Calculated properties

With HSE06-D3(BJ)//r²SCAN+rVV10 with a CCSD(T) cluster correction, we obtain for the etch step (*O)3Si(OCH3) + HF(g) + H2O(g) → (*O)3SiF + CH3OH(g) + H2O(g) (HF replacing OCH3, with H2O as the proton's relay) on α-cristobalite SiO<sub>2</sub>(101) at 4.9 OCH<sub>3</sub>/nm² (1.63 nm² cell) (remark: not checked against measurements) an energy change on co-adsorbing the two unreacted molecules (negative means bound) of -1.00 eV, an energy of the separated products relative to the separated reactants of -0.13 eV, a relative energy of the adsorbed product state (separated reactants = 0) of -0.23 eV and a desorption energy E<sub>des</sub> of both gas-phase products of 0.11 eV.